Simulation summary

crystal & system & theory & remark & κL (300 K, boundary MFP 20 nm) [W/mK] & κL (300 K, boundary MFP 100 nm) [W/mK] & κL (300 K, boundary MFP 1000 nm) [W/mK] \\
\hline
4H-carborundum & F at the C position (F_C), 4H polytype, off-center F on the hexagonal C site, charge state +1, free-carrier scattering neglected, defect concentration 1×10²⁰ cm⁻³, directionally averaged & PBEsol (partly with r2SCAN force constants) + T-matrix and Boltzmann transport & the same calculation in r2SCAN missed its lab check on dopants that give free carriers; the defect's scattering is probably a little low; from a small supercell, whose images affect the defect strongly; rough, as an atom is too loosely held to be harmonic & 23.8 & 46.7 & 70.9 \\